First-principles data

We ran r2SCAN+rVV10 on W<sub>3</sub>Si<sub>4</sub>O<sub>8</sub>S<sub>6</sub> (P-1) and found that its calculated minimum direct band gap is 2.17 eV.
We ran r2SCAN+rVV10 on MgXe<sub>2</sub>F<sub>16</sub>As<sub>2</sub> (Pbam) and found that its calculated minimum direct band gap is 3.89 eV.
When Sn<sub>2</sub>Ti<sub>3</sub>O<sub>10</sub> (Cmm2) is calculated with HSE, the calculated minimum direct band gap is 3.46 eV, the bandgap calculated with spin–orbit coupling (SOC) is 3.46 eV, the volumetric mass density is 5.45 g cm⁻³ and the decomposition energy (negative if stable) is 46 meV/atom.
We ran HSE on Cs2AuIn3Te6 (C2/c) and found that its calculated minimum direct band gap is 1.70 eV and its bandgap calculated with spin–orbit coupling (SOC) is 1.47 eV.